{"compound": "AuAg5Ba8", "space_group": "No. 82", "method": "r2SCAN", "N(EF) with SOC [per eV per atom]": 0.94}
{"compound": "OsCr2TlO8", "space_group": "No. 65", "method": "r²SCAN+U", "N(EF) with SOC [per eV per atom]": 0.25}
{"compound": "AuAgPd2Ca4", "space_group": "No. 166", "method": "r2SCAN", "N(EF) with SOC [per eV per atom]": 0.48}
{"compound": "PtCa4N", "space_group": "No. 15", "method": "r2SCAN", "N(EF) with SOC [per eV per atom]": 0.40, "E_coh with spin-orbit coupling [eV per atom]": 3.79}